crystal & system & theory & remark & distance from the Cl solute to the nearest Co atom [Å] & distance from the Cl solute to the nearest Si atom [Å] & Bader charge of the Cl solute [e] & Voronoi polyhedral volume of the Cl solute atom [Å^3] \\
\hline
Cl-for-Si substitution at the β-Si$_3$N$_4$(0001)/Si-terminated CoSi$_2$(111) CSL interface & ground-state solute site, one solute per 0.49 nm² of interface, lattice-matched at 4:1 surface cells with a 0° twist, Si$_3$N$_4$ strained by -1.2% and -1.2% & r²SCAN & an idealized interface, with no sites tried inside the Si3N4 & 2.17 & 2.51 & -0.62 & 14.9 \\